First-principles data

Within r²SCAN+U, CaFeF5 in P2_1/c is found to have a rms displacement along one axis at 298 K (Ca) of 0.091 Å, a rms displacement along one axis at 298 K (Fe) of 0.082 Å and a rms displacement along one axis at 298 K (F) of 0.135 Å.